Simulation summary

## Nb4Mn3Fe in Pmmm, No. 47
DFT-r2SCAN results
NN Nb–Mn separation: 2.63 angstrom
NN Nb–Fe separation: 2.65 angstrom

## K2Zn5P4 in Cmcm, No. 63
DFT-r2SCAN results
NN Zn–P separation: 2.36 angstrom
NN K–P separation: 3.26 angstrom

## Na3CeAc2Se6 in C2/m, No. 12
r²SCAN+rVV10 results
NN Ce–Se separation: 3.00 angstrom
NN Na–Se separation: 3.03 angstrom
NN Ac–Se separation: 3.08 angstrom

## La2Pd4AuP3 in P-4m2, No. 115
DFT-r2SCAN results
NN Pd–P separation: 2.32 angstrom
NN Pd–Au separation: 2.62 angstrom
NN La–Pd separation: 3.21 angstrom

## vanadium(III) oxyfluoride in P21/c, No. 14
r²SCAN+U results
NN V–O separation: 1.85 angstrom
NN V–F separation: 2.09 angstrom

## ScAlV2O6 in P1
r²SCAN+U results
NN Al–O separation: 1.88 angstrom
NN V–O separation: 1.94 angstrom
NN Sc–O separation: 2.02 angstrom

## C14H14N2O6Sn in C2/c
r²SCAN+rVV10 results
NN H–O separation: 1.01 angstrom
NN H–C separation: 1.08 angstrom
NN C–O separation: 1.25 angstrom
NN N–C separation: 1.33 angstrom
NN Sn–C separation: 2.11 angstrom

## HfCoGa in P-62m
DFT-r2SCAN results
NN Co–Ga separation: 2.46 angstrom
NN Hf–Co separation: 2.68 angstrom